{"formula": "Cs2CaI4", "sg": "I4/mmm", "case": "(101) surface", "xc": "r2SCAN+rVV10", "surface energy [J m-2]": 0.21}
{"formula": "InAs with 47% GaAs, doped with 10^17.3 cm⁻³ Zn, grown at 500 °C with anion share 0.2", "xc": "r2SCAN", "log₁₀ of the hole density in cm⁻³": 17.27, "decimal logarithm of the solubility in atoms per cubic centimetre": 19.55, "supersaturation Δμ [eV]": -0.535}
{"formula": "BaLaAu2Ge2", "sg": "P-3m1", "case": "(01-12) surface", "xc": "DFT-PBE", "workfunction [eV]": 3.56}
{"formula": "ZrMg2", "sg": "I4/mmm, #139", "xc": "DFT-r2SCAN", "theoretical density [g/cm3]": 3.47, "E_hull (compound itself excluded from the hull) [meV/atom]": 15, "density of states at the Fermi energy [per eV per atom]": 0.34}